Computed values

Crystal, Symmetry, Theory, Result
tetragonal La₂SiTe, P4/mmm, r2SCAN+rVV10, formation energy -1.29 eV/atom
YTiGe3, P63/mmc, r²SCAN, absorptive part of the interband relative permittivity at 0.5 eV 30; absorptive part of the interband relative permittivity at 0.75 eV 30; absorptive part of the interband relative permittivity at 1 eV 26; absorptive part of the interband relative permittivity at 1.25 eV 33; absorptive part of the interband relative permittivity at 1.5 eV 26; absorptive part of the interband relative permittivity at 2 eV 20